First-principles data

Crystal  Symmetry  System  Functional  Result  expt.
tin diselenide (SnSe2)  Fd-3m  -  r2SCAN+rVV10  mass density 5.76 g cm⁻³; E_compound − E_competing phases 6 meV atom⁻¹; cohesion energy 3.39 eV atom⁻¹  SnSe2 (P-3m1): cohesive energy 3.03 eV per atom (heats of formation); SnSe2 (trigonal, P-3m1): density 6.01 g/cm³
Na5Nb8O16  P-3m1  -  r²SCAN  weighted surface energy of the Wulff shape 0.59 J/m2; proportion of the equilibrium particle surface occupied by the dominant facet type 65 %; flatness of the equilibrium crystal habit 4.49; elongation of the crystal's equilibrium form 1; equilibrium morphology sphericity 0.65; ΔE_f (5 nm particle) -2.417 eV atom⁻¹  -
LiScSi  F-43m  -  r²SCAN  magnetic moment 0.00 μ_B/atom  -
KHf4Nb2N9  C2  anion: N  r²SCAN  ΔE_hydrolysis (to NH3) -1.59 eV per H₂O  -